With rev-vdW-DF2//r2SCAN+rVV10, we obtain for MoCl5 adsorbed on (0001) surface of β-Si3N4 with 6.0 OH and 6.0 NH groups per square nanometre (1.50 nm² supercell) (remark: not checked against measurements; includes a surface proton's move; the slab has a lower form) a molecular adsorption energy (negative if bound) of -1.35 eV.
Calculations on N_i in bcc Mo at the asymmetric Σ75 GB (3 -4 0)/(2 -11 10), 52.2° (rank 1 among 147 sites, lowest MLIP energy first, solute density 0.67 nm⁻²) with GGA-PBEsol (remark: not checked against measurements) yield a segregation energy from its most stable site in bulk Mo (negative if bound) of -2.12 eV.
Calculations on hexafluorobutadiene adsorbed on bare β-Ga2O3(010) (coverage 0.73 × 10¹⁴ cm⁻², molecular state) with r2SCAN+rVV10 (remark: the surface is metastable, as it has a lower form; at best metastable, as a reacted form is lower in r2SCAN+rVV10; a bond of the surface opens) yield a net Bader charge on the adsorbate of 0.11 e and a vacuum level shift on adsorption of 0.46 eV.
With r2SCAN+rVV10//rev-vdW-DF2, we obtain for Cl loss from adsorbed MoCl4 to give MoCl3* and Cl* on β-Mo2N(001) with Mo/N termination (remark: the same calculation in rev-vdW-DF2 missed its lab check; may include the slab's own magnetism; it probably has a faster way to split) an activation barrier from the adsorbed reactant of 0.90 eV.